First-principles data

gaseous RhH(OAc)2⁺, doublet, cation of: bis(acetato)hydridorhodium by ωB97X-D3(BJ) → zero-point energy E_ZP 3.050 eV